Computed values

compound; symmetry; case; experiment; theory; remark; result
Ru(0001)-p(2×2)-O (θ = 1/4, hcp sites); -; "C atom (bonded to 3 H and N; one of 6 alike) of intact adsorbed SiH(NMe2)3, coverage 0.99 per nm²"; -; r2SCAN ΔSCF on r2SCAN+rVV10 geometries; "not checked against measurements; at best metastable, as a reacted form is lower"; initial-state part of the C 1s shift (relative to C bonded to 3 H and N in gaseous SiH(NMe2)3, after adding the adsorbate-free surface's work function) 1.81 eV
zinc-blende GaP; F4̄3m, no. 216; W_{Ga} center, in its lowest form at each charge; -; HSE06; not checked against measurements; "lowest principal elastic dipole moment at charge 0 (positive sign: defect expands the lattice) 0.8 eV; second-largest principal component of the elastic dipole tensor for charge state 0 (positive if the defect expands the lattice) 0.8 eV; largest principal value of the elastic dipole tensor in charge state 0 (positive for lattice expansion) 2.2 eV"
Ta at the coincidence interface of Mo(110) with Ta-terminated WC-type TaN(0001); -; one solute atom per 1.05 nm², matched at 15:14 surface cells, rotated by 0.4°, TaN strained by 1.4% and -0.7%; -; r2SCAN; "this method missed its lab check; an idealized interface, with no sites tried inside the TaN; the host has moments that may be an artifact"; "Rice-Wang embrittlement energy per solute atom, signed negative for embrittlers and positive for cohesion enhancers, solute ending up on the TaN fracture surface 1.58 eV; change in interfacial work of separation ΔW_sep per area, solute on the TaN side after fracture 0.24 J/m²"
SiBr₂N(CH₃)₂* → SiBrN(CH₃)₂* + Br* on the Si-terminated C54-TiSi₂(111) surface; -; -; -; harmonic transition-state theory on rev-vdW-DF2; this method missed its lab check on barriers; "log10(k1/s⁻¹), forward step, T = 200 °C 8.1; log10(k1/s⁻¹), forward step, T = 300 °C 8.9; log10(k1/s⁻¹), forward step, T = 400 °C 9.5; log10 of the reverse rate constant in s⁻¹ at 300 °C, per site at unit coverages 9.7"
Al(pentane-2,4-dionato)Cl₂ adsorbate on RhAl(110) with mixed Al/Rh termination; -; acac: acetylacetonate; -; detailed balance with unit sticking on optB88-vdW//rev-vdW-DF2; the same calculation in rev-vdW-DF2 missed its lab check on binding energies; "log10 of the desorption rate constant in s⁻¹ at 200 °C 3.1; log10 of the desorption rate constant in s⁻¹ at 300 °C 6.1; log10 of the desorption rate constant in s⁻¹ at 400 °C 8.2"
the reaction SiH2CH2CHCH2* → SiHCH2CHCH2* + H* on Si-terminated PtSi(011) (axes b < a < c); -; -; -; rev-vdW-DF2; -; "silicon-hydrogen distance in the activated complex (bond being broken) 1.99 Å; transition-state imaginary-mode wavenumber with immobile slab atoms, sign dropped 79 cm-1; net atomic Bader charges summed over the adsorbate in the transition state -1.05 e; E_ZPE(TS) − E_ZPE(IS) -0.07 eV"
4H-SiC; P63mc; Fe on Si's site, 4H polytype, hexagonal (h) Si site, charge +1, 1 unpaired electron, no free-carrier scattering, 1e20 defects/cm³, averaged over directions; -; r2SCAN + T-matrix and Boltzmann transport; "this method missed its lab check on dopants that give free carriers; the defect's scattering is probably a little low; leaves out scattering by the defect's spin or reorientation"; "reduction in lattice thermal conductivity at 300 K 45 %; 300 K thermal resistivity rise due to defects 1.9 m K/kW"
NO on hydroxylated anatase TiO₂(001) with 4.7 terminal OH per nm²; -; coverage 0.78 per nm², intact; -; RPBE-D3//r2SCAN+rVV10; "not checked against measurements; the real surface's reconstruction is left out"; E_ads (negative for stable adsorption) -0.14 eV
W₂C; P3̄1m, no. 162; Co diffusion by exchange with a vacancy, on W's site, paired with a vacancy of W, rich limits set by the pure elements or spontaneous vacancies, ignoring other compounds; -; r2SCAN; "this method missed its lab check; a lower path may be missing; diffusion in real samples may be far faster"; "Q with thermal equilibrium vacancies (W-rich limit) 3.89 eV; Q with thermal equilibrium vacancies (C-rich limit) 3.85 eV"
amorphous InGaZnO4; -; "O atom (neighbours Ga at 1.93 Å (which has 5 O), Ga at 2.09 Å (5 O), In at 2.14 Å (5 O); H at 1.77 Å; 1.78 Å from the defect) at an O vacancy holding one H (charge 0; as H on metal; the missing O was bonded to 1 In, 1 Ga and 1 Zn; nearest metals Ga at 1.6 Å, In at 1.8 Å, Ga at 2.6 Å, Ga at 3.5 Å and Ga at 3.6 Å)"; -; LAK on r2SCAN geometries; "a learned potential made the glass; the structure isn't a minimum in HSE06; this form is never the stable one in HSE06"; "s-like net spin within the atom's PAW radius 0.004 electrons; p spin population ρp inside the atom's PAW sphere 0.054 electrons"
Mo/Rh(111) (single adatom, B step, triangular microfacet); -; -; -; r2SCAN+rVV10; "this method missed its lab check on metal adatoms; the adatom is metastable, as it's lower once it enters or rearranges the surface; the slab's magnetism may be an artefact"; adatom adsorption energy at the lower step edge, referenced to the isolated atom (negative if bound) -5.522 eV
H-decorated O vacancy near the interface of amorphous HfO₂ on amorphous In₂O₃; -; 1.0 Å into the amorphous HfO2 from interface 1; -; HSE06; "one site in one model; one charge is only metastable; the passivant doesn't stay bonded at the defect; a nearby site is lower; a lower state of another sort isn't counted; its depth differs with its charge; this method missed its lab check"; Et − Ev (+3/+1), a-In₂O₃ 2.67 eV
bare Ir(111) surface; -; "reaction Et* + H* → C2H6 (ligand's removal by adsorbed hydrogen; following C2H6 → Et* + H*), 1.02 nm² cell"; -; r2SCAN+rVV10; not checked against measurements; "activation barrier 0.67 eV; barrier for the back reaction of the adsorbed products 0.55 eV"
hydroxylated monoclinic HfO₂(1̄11) surface (2.3 terminal OH/nm², 2.3 bridging OH/nm²); -; "Cl atom (in Cl3Zr; bonded to Zr, and to Hf of the surface; Cl-Zr 2.61 Å, Cl-surface Hf 2.71 Å) of the adsorbed product of the step O-H* + ZrCl4 → O-ZrCl3* + HCl, coverage 0.76 per nm²"; -; r2SCAN on r2SCAN+rVV10 geometries; the product may have lower forms; "Bader charge on Cl in the ground state -0.69 e; Bader charge on core-ionised Cl, counting the hole's positive charge 0.03 e; Bader electrons gained by the adsorbate upon core-hole creation (overestimates the charge transfer) 0.23"
the transition state of the gas-phase abstraction SiH(CH3)3 + OH → SiH(CH2)(CH3)2 + H2O; -; doublet path; -; ωB97X-D3(BJ); -; "imaginary frequency magnitude 585 cm-1; total Hirshfeld charge of the reactant 1 fragment 0.08 e; sum of atomic spin populations over the first reactant 0.35"
clean TiN(100); -; reaction C6H6 → C6H5* + H* (by C-H scission, on the surface's metal atoms), 1.16 nm² cell; -; r2SCAN+rVV10; its electronic state is in doubt; "Bader charge on the reacting Ti atom in the transition state 1.89 e; Bader charge on the reacting C atom in the transition state -0.31 e; Bader charge on the reacting H atom in the transition state -0.25 e"
gas-phase reaction [WOCl4]2 → 2 WOCl4; -; -; -; ωB97M(2)//PBE0-D3(BJ); not checked against measurements; enthalpy change of dissociation at 298 K 53.2 kJ mol⁻¹
gaseous Zn(iBu)⁺; -; singlet, cation of: isobutylzinc; -; ωB97X-D3(BJ); -; "Zn partial atomic charge (Hirshfeld) 0.74 e; Hirshfeld charge on the isobutyl ligand 0.26 e"
fluorinated α-Al2O3(0001), with 10.2 F per nm²; -; reaction Al* + F* + H(Me2amd)(g) → Al(Me2amd)* + HF(g) (Me2amd = N,N'-dimethylacetamidinate) at a top Al atom (originally bonded to 3 F and 3 O), in a rebuilt form of the surface, 1.37 nm² cell; -; HSE06-D3(BJ)//r2SCAN+rVV10; "not checked against measurements; the starting site has a lower form; the surface has many rebuilt forms, and lower ones may exist"; reaction energy of the ligand's uptake -1.31 eV
a rearranged form of fluorinated monoclinic ZrO2(-111), with F, after replacing 3.0 O per nm² by 2 F each; -; 1.33 nm² cell; -; r2SCAN+rVV10; a rebuilt layer, which a real surface needn't reach; "highest occupied state of the slab's upper half relative to the vacuum level -9.24 eV; CBM of the slab's upper half vs. vacuum -4.65 eV"
Si2ON2; Cmc21; Nb on Si's site; -; r2SCAN with HSE06 band edges; "such peaks were too low in GaN; this method missed its lab check on levels"; PL band maximum ħω_max for radiative capture of a VBM hole in charge state 0 2.31 eV
Sr-substituted polar orthorhombic Hf₀.₅Zr₀.₅O₂ with Sr on 3.12% of cation sites and 1.56% of the O sites vacant to compensate it; -; (111) film at +1% biaxial strain, one quasi-random Zr16Hf15SrO63 cell; -; LDA; not checked against measurements; "mean strain-clamped static permittivity, electronic plus ionic 23.9; out-of-plane static dielectric constant at fixed strain 23.5; tr(ε∞)/3 5.27; static dielectric tensor component ε11 at fixed strain, with 1 along the long axis a 20.9; ε22(0), electronic plus ionic, at fixed strain 25.6; εcc(0) at fixed strain, c being the polar axis 25.2"
Si–O scission in Si(OH)F₂-OH by H₃PO₄(aq); -; 3 further explicit waters, etchant at 1 mol/L, associative path; -; ωB97M-V/SMD//B3LYP-D4; this method missed its lab check; "electronic energy of the third transition state (Si–O bond breaking) with respect to the separated reactants -30.4 kJ mol⁻¹; electronic energy of the exit-channel complex relative to the separated-reactant asymptote -43.8 kJ mol⁻¹"
Ni5Al3; Cmmm; Al on Ni's site paired with one Ni vacancy, with the a axis shorter than b; -; RPBE + transition-state theory with r2SCAN vibrations; "the same calculation in r2SCAN missed its lab check on diffusion in compounds; a lower path may exist"; log10 Dd ∥ b (defect diffusivity in cm²/s, T = 300 °C) -18.9
a single Ni adatom on bare AlN(10-10); -; -; -; HSE06+D3(BJ)//r2SCAN+rVV10; "the same calculation in r2SCAN+rVV10 missed its lab check on metal adatoms; functionals disagree on its spin"; Eb of the adatom relative to the free atom (negative = bound) -2.482 eV
anatase TiO2 with 1 Pb for Ti and 2 F for O in 8 formula units; -; lowest arrangement found, stress-free; -; r2SCAN+rVV10; "this method missed its lab check; these methods wrongly put other TiO2 phases below rutile"; energy relative to rutile -123.2 meV per formula unit
a-GaZnO (Ga:Zn = 2:1); -; "O atom (neighbours Ga at 1.78 Å (which has 4 O), Zn at 1.91 Å (4 O), Zn at 1.93 Å (4 O); 2.27 Å from the defect) at an O vacancy holding one H (charge +1; as H on metal; the missing O was bonded to 2 Ga and 1 Zn; nearest metals Ga at 1.8 Å, Zn at 2.0 Å, Ga at 2.5 Å, Zn at 3.1 Å and Ga at 3.3 Å)"; -; HSE06 ΔSCF on r2SCAN geometries; "not checked against measurements; a learned potential made the glass; without the cell's charged background, about 0.2 eV higher per unit of positive charge"; oxygen 1s core-level binding energy minus its mean value in the film without defects -0.33 eV
H-decorated O vacancy near the interface of amorphous HfO₂ on amorphous In₃GaZn₂O₈; -; 0.8 Å into the amorphous HfO2 from interface 1; -; r2SCAN; "one site in one model; shallow levels aren't counted; the passivant doesn't stay bonded at the defect; the defect moves or rebonds away from this site"; thermodynamically stable charge state for all Fermi levels in the gap of amorphous In₃GaZn₂O₈ 3 e
CH₃C(O)O_ads on molybdenum (111); -; -; -; RPBE//rev-vdW-DF2; the same calculation in rev-vdW-DF2 missed its lab check; reaction energy to form it from the gases CH₄, H₂O and H₂ 1.09 eV
Al(CH₃)BrCl(a) → AlBrCl(a) + CH₃(a), Al₃Sc(111), Al/Sc termination; -; -; -; optB88-vdW//rev-vdW-DF2; this method puts whole depositions too far uphill; ΔrE for separately adsorbed species 0.36 eV
Ti₂AlC; P6₃/mmc, no. 194; Ag_{Ti} center; -; optB86b-vdW on r2SCAN geometries; not checked against measurements; Ag impurity formation energy, referenced to bulk Ag and bulk Ti 3.55 eV
Pd₂Si(101̄0) surface; P6̄2m, no. 189; outer planes as cut: Pd/Si/Pd/Pd at depths of 0.0/0.4/0.7/1.9 Å; Pd2Si (P-62m): work function 5.1 eV (approximate mid-value of reported values); optB88-vdW//rev-vdW-DF2; not checked against measurements; E_vac − EF 4.9 eV